Computed values

compound  space group  method  result
BiBO3  #167  r2SCAN+D4  calculated density 6.87 g/cc
Th3HfO8  #121  DFT-r2SCAN  calculated density 9.80 g/cc; energy above the convex hull of competing phases 71 meV per atom; cohesive energy per atom 7.93 eV atom⁻¹